Simulation summary

| formula | method | remark | relative energy vs. the Pbcm polymorph [meV per atom] |
|---|---|---|---|
| ReO3-type tungstia | PBEsol | doubtful | 34.18 |